DFT results

a mean-field microkinetic model on optB88-vdW//rev-vdW-DF2 (worse than guessing on published processes) predicts that thermal ALD of Ru on Ru(0001) using (ethylbenzene)(1,3-cyclohexadiene)Ru(0) followed by N2H4 (doses: 10 Pa for 2 s then 100 Pa for 10 s, with 5 s purges, PhEt: ethylbenzene, chd: 1,3-cyclohexadiene) (remark: this model missed its lab check; the model has no sink for the precursor's carbon, so any that stays limits growth; no growth of Ru, with solid C favoured; that may be false, as this functional puts deposition too far uphill) has a net Ru growth per cycle (100 °C) of 0.00 atoms/nm², a net Ru growth per cycle (200 °C) of 0.00 atoms/nm² and a net Ru growth per cycle (300 °C) of 0.00 atoms/nm².